Compound  Case  Functional  Remark  Quadrupole coupling C_Q of ¹⁷O [MHz]
InGaZnO4 in the amorphous state  O atom (bonded to 1 In and 2 Ga; 2.84 Å from the defect) at an O vacancy holding two H (charge 0; as two H on metals; the missing O was bonded to 1 Ga and 3 Zn; nearest metals Zn at 1.7 Å, Zn at 1.9 Å, Zn at 2.5 Å, Ga at 3.1 Å and In at 3.4 Å)  HSE06 on r2SCAN geometries  such values missed their lab check; a learned potential made the glass  5.95